Computed values

Pt₂CuAl₄ (P4/mmm) was studied in DFT-r2SCAN, where its density ρ equals 8.786 g/cm^3, its average nearest-neighbour interatomic distance equals 2.569 Å, its unit-cell parameter a equals 4.197 Å, its lattice parameter c equals 6.027 Å and its Pt-site bond length averaged over the 8 nearest neighbours equals 2.584 Å.